According to DFT-r2SCAN, Cd7SSe5Te (R3m, rhombohedral) has a volume per atom of 23.3 Å³ per atom. According to r2SCAN+D3(BJ), SbOI3 (C2/m) has a volume per atom of 31.5 Å³ per atom. According to SevenNet-l3i5+D3(BJ) (machine-learned potential), Cd3SSe2 (P3m1, trigonal) has a volume per atom of 27.6 Å³ per atom. At the r2SCAN+D3(BJ) level, SbSe2 (C2/m, monoclinic) (initial symmetry C2/m) shows a volume per atom of 27.3 Å³ per atom. At the DFT-PBEsol level, MoRu4Ge3 (I4/mmm, tetragonal) shows a volume per atom of 13.8 Å³ per atom. According to SevenNet-l3i5 (machine-learned potential), Mn3N (P6_322, hexagonal) has a volume per atom of 10.6 Å³ per atom. At the DFT-PBEsol level, TlVF8 (Amm2, orthorhombic) (uniaxially strained by +1% along [001]) shows a volume per atom of 13.5 Å³ per atom. At the rSCAN level, CrPd2 (Fmmm, orthorhombic) shows a volume per atom of 14.5 Å³ per atom. At the DFT-r2SCAN level, Ba2In5Al3 (P-4m2, tetragonal) ((001) plane strained biaxially by +0.75%) shows a volume per atom of 27.8 Å³ per atom. At the DFT-HSE06 level, MgIr2Sn2 (P4/nmm, tetragonal) shows a volume per atom of 20.2 Å³ per atom. According to DFT-PBEsol, FeAl6Ge2 (P-62m) has a volume per atom of 15.7 Å³ per atom. At the DFT-HSE06 level, SnPb2TeO4Br2 (Amm2, orthorhombic) ((100) plane strained biaxially by -1.2%) shows a volume per atom of 20.1 Å³ per atom.